Calculated properties

Task: estimate the r2SCAN result for copper(I) iodide in F-43m, #216 (fully relaxed (111)[1-10] shear deformation) (remark: not checked against measurements; another distortion may set in much earlier).
Answer: critical engineering shear strain at the stress peak 42 %